At the GGA-PBEsol level, the (110) surface of Nb2RhGa (Pmmm) (9.3 Å film) shows an E_vac − EF of 4.73 eV. According to LAK, RuCo₃Si₄ (R3, rhombohedral) has a maximum site-projected spin moment of 1.028 μ_B. According to PET-OMat-S+D3(BJ) (machine-learned potential), Be_Si⁰ in ZrBeSi (Cmcm, orthorhombic) (biaxially strained by +0.75% in the (10-10) plane (ordered-cell indices), supercell of 24 atoms, chemical potentials of the pure elements) has a formation enthalpy of 1.59 eV. According to HSE, a two-dimensional structure of Sb₂Te₃ (R-3m, rhombohedral) (1 layer thick) has a calculated energy gap of 1.02 eV. Measurements on bulk Sb2Te3 (rhombohedral, R-3m) find a band gap of 0.3 eV. At the GGA-PBE level, Fe_Zn (site 1 of 5) in CdZn₅O₆ (P3m1, trigonal) (1 out of 15) (remark: doubtful: the moment doesn't fit the electron count, so bands are partly filled on this k-mesh) shows a calculated E_gap (HOMO-LUMO) of 0.000 eV and a calculated widest DOS gap near the Fermi level EF of 0.222 eV. According to GGA-PBEsol, TiGa₃ (111) (Pm-3m, cubic) (11.4 Å thick layer) has a DOS within ~0.2 eV of EF of 0.325 states/eV per atom. At the GGA-PBE level, TaNbC₂ (10-10) (R-3m, rhombohedral) (5.5 Å thick layer) shows an avg. NN distance rNN of 2.051 Å, a film thickness measured between the outermost atomic centers of 4.329 Å and a closest atom–atom distance of 2.016 Å. According to GGA-PBE, V_Ge⁰ (next to 2 Ge and 2 Si) in SiGe (Amm2, orthorhombic) (Ge-rich limit, 32-atom supercell under -1.2% (100) biaxial strain ({110} of the parent cubic lattice)) has a formation enthalpy of 2.78 eV. According to GGA-PBE, Ru₂Pt (010) (Immm, orthorhombic) (3.8 Å thick layer) has a DOS within ~0.2 eV of EF of 1.822 states/eV per atom. At the r²SCAN level, the (110) surface of MgO (Fm-3m) (9.0 Å film) shows an IP of 4.87 eV. In experiments on MgO (Fm-3m), the ionisation energy is 6.7 eV (MIES). According to GGA-PBEsol, Ta_W in MoPt2-type WPt₂ (1 out of 9) has a substitution energy E_sub of -1.30 eV. At the GGA-PBE level, In_Ge (site 2 of 2) in Ge₃SiO₈ (C2, monoclinic) (1 out of 6) shows a total spin magnetic moment of the cell of 1 μ_B and a maximum site-projected spin moment of 0.327 μ_B.